Calculated properties

HSE06 gives CoMn2TiO6 (space group R3) a max. atomic spin moment ms of 4.311 μB.

mTASK gives Cs2KVBr6 (space group Fm-3m) (spins alternating (001) planes) a max. atomic spin moment ms of 2.151 μB.